{"compound": "reaction AlH(N(CH3)2)2* → Al(N(CH3)2)2* + H* on Al-terminated D023-ZrAl3(110)", "method": "optB88-vdW//rev-vdW-DF2", "remark": "the same calculation in rev-vdW-DF2 missed its lab check", "activation energy from the adsorbed reactant [eV]": 0.40, "energy of the activated complex relative to the reactant in the gas phase [eV]": -2.62}